First-principles data

formula	space group	system	theory	remark	result
Ca4Pd2Au	R-3m	-	DFT-PBEsol	-	bulk modulus 47 GPa
K3BiO4(1 1 0) surface	P-1	t_film = 7.6 Å	DFT-PBEsol	-	ionization energy 4.33 eV
Hf2CSn	R-3m	neutral Hf vacancy, supercell size: 28 atoms	r2SCAN+SOC	-	density of states within about 0.4 eV of the Fermi level 0.314 states/eV per atom
Np4As3P	Im-3m	-	DFT-HSE06	-	density of states within about 0.4 eV of the Fermi level 0.607 states/eV per atom; spin polarisation near the Fermi level 81.75 %; largest spin moment on one atom 3.647 μB
VSiGe	P3_112	-	DFT-r2SCAN	-	volume 13.4 Å³/atom
Cd3InAlO6	R3m	neutral H interstitial, supercell size: 33 atoms	DFT-HSE06	-	theoretical widest gap near the Fermi level 1.501 eV; theoretical gap between filled and empty levels 0.000 eV
Y10Sn3Te3	P-62m	neutral Sn-on-Te antisite, 32-atom host supercell, chemical potentials taken from the elemental phases	PET-OMat-S (machine-learned potential)	-	defect formation energy 0.53 eV
SnGe4Si	I-4m2	-	LAK	doubtful: it includes the strain energy of another functional's geometry	energy of formation 0.09 eV/atom
ordered In0.5Al0.5Se0.5S0.5	Cm	-	DFT-HSE06	-	density of states within about 0.4 eV of the Fermi level 0.055 states/eV per atom
Mg3Gd(1 1 0) surface	Fm-3m	t_film = 7.7 Å	optB86b-vdW+U+SOC	not the ground state; doubtful: it includes the strain energy of another functional's geometry	surface energy 1.02 J/m2
hexagonal CoS(10-10) surface	-	t_film = 8.6 Å	DFT (LDA)	-	density of states within about 0.2 eV of the Fermi level 1.000 states/eV per atom
ScPtGa	P31m	Cd on the Ga site, sublattice concentration 1/9	SevenNet-0 (machine-learned potential)	-	substitution energy 0.84 eV